DFT results

formula  system  method  remark  d(Al–F) of the new bond in the product [angstrom]  d(O–H) of the new bond in the product [angstrom]
amorphous Al2O3 with 7.2 F per nm²  etch step *AlF + *O + HF(g) + HF(g) → *AlF-F + *O-H + HF(g) (HF splitting its H-F bond over AlF and O, with a second HF as the proton's relay), at a site with one Al that starts bonded to F at 1.78, O at 1.80, O at 1.88, O at 1.88 and O at 1.88 Å, 1.11 nm² cell  r2SCAN+rVV10  one patch of a glass that a learned potential made; one site of one small amorphous model; the surface is metastable, as it has a lower form  1.66  0.97